SrLa$_{2}$Ru (Pnma)
functional: r²SCAN
magnetic moment per atom: 0.00 Bohr magnetons per atom

CsAu2Sb (I41/amd)
functional: r²SCAN
magnetic moment per atom: 0.00 Bohr magnetons per atom

GdNiIr$_{4}$ (P-6m2)
functional: r²SCAN
magnetic moment per atom: 1.15 Bohr magnetons per atom

LiLuPtAl (F-43m)
functional: r²SCAN
magnetic moment per atom: 0.00 Bohr magnetons per atom

MgIrBe (Pnma)
functional: GGA-PBE
magnetic moment per atom: 0.00 Bohr magnetons per atom

MgCo$_{6}$Ge$_{6}$ (P6/mmm)
functional: r²SCAN
magnetic moment per atom: 0.00 Bohr magnetons per atom

Ba$_{2}$Mg$_{2}$Bi$_{2}$O (I4/mmm)
functional: r2SCAN+rVV10
magnetic moment per atom: 0.00 Bohr magnetons per atom

NiCoFeO$_{4}$ (Imma)
functional: HSE
magnetic moment per atom: 0.43 Bohr magnetons per atom